- InAl4P3Sb2 [Cm, no. 8], C atom occupying a P lattice site (site 3 of 3), substitution level 1/9: N12 substitution energy E_sub 2.16 eV
- fluorite-type cobalt disilicide [Fm-3m, no. 225], Pt atom occupying a Si lattice site, substitution level 1/16: LDA (remark: doubtful: it includes the strain energy of another functional's geometry) substitution energy E_sub 1.07 eV